Computed values

reaction Ru(cymene)(chd)* + O* → Ru(cyclo[C(C(CH3)2)CHCHC(CH3)CHCH])(chd)* + OH* on Ru(10-11), chd: 1,3-cyclohexadiene, cymene: p-cymene; optB88-vdW//rev-vdW-DF2 (remark: the same calculation in rev-vdW-DF2 missed its lab check); activation barrier from the separately adsorbed reactants 1.44 eV
MoF₅_ads + SiH₃_ads → MoF₄_ads + SiH₃F_ads over Mo(110); optB88-vdW//rev-vdW-DF2 (remark: the same calculation in rev-vdW-DF2 missed its lab check; the path may rise further; only an estimate, as no saddle converged); activation barrier from the separately adsorbed reactants 0.30 eV